Computed values

We ran r²SCAN+rVV10 on a surface Ni atom (bonded to 6 Al and 4 Ni, and to Cl and Ga of the adsorbate; 0.1 Å below the adsorbate-free surface's top heavy atom) beside reacted GaCl3 (split into Cl2Ga (on Al and Ni) and Cl (on Al and Ni)) on clean NiAl(110) (1.08 nm⁻² coverage) (remark: other products may be lower) and found that its shortest Ni-Al bond distance is 2.38 Å, its maximum Ni–Al bond length is 2.63 Å, its length of the shortest nickel–nickel bond is 2.76 Å, its max. Ni-Ni bond distance is 3.00 Å, its Ni–Cl bond length to the adsorbate is 2.47 Å and its Ni–Ga bond length to the adsorbate is 2.78 Å.